- elementary step RhCl(CO)₂* + H* ⟶ Rh(CO)₂* + HCl* on H-precovered Rh(211) at 11.2 H per nm², in-plane cell area 1.07 nm²: rev-vdW-DF2 (remark: this method missed its lab check on clean surfaces' barriers; the barrier may be too low, as DFT didn't follow the whole path; DFT didn't follow the whole path) E_TS − E_IS, with the reactants adsorbed separately as the initial state 1.36 eV
- reaction Ru(Me-amd)2(CO)2* + O* → Ru(Me-amd)2(CO)* + CO2* on Ru(0001), Me-amd: N,N'-dimethylacetamidinate: RPBE//rev-vdW-DF2 (remark: the saddle is only one stage's, and another may be higher; a lower path, on which other bonds change too, may exist; the barrier may be far too high, as the path may not begin at the reactant's lowest pose; DFT didn't follow the whole path) E_TS − E_IS, with the reactants adsorbed separately as the initial state 1.98 eV
- reaction Ir(MeCp)(cod)* + O* → Ir(cod)* + cyclo[C(CH3)(O)CHCHCHCH]* on Ir(111) precovered with 7.4 O per nm², 1.61 nm² cell, cod: 1,5-cyclooctadiene: r²SCAN+rVV10//rev-vdW-DF2 (remark: the same calculation in rev-vdW-DF2 missed its lab check on clean surfaces' barriers; includes a transfer of charge that depends on the cell, and is probably overstated; the barrier may be too high, as the path starts above the reactants' lowest state; the path may rise further; only an estimate, as no saddle converged) E_TS − E_IS, with the reactants adsorbed separately as the initial state 2.82 eV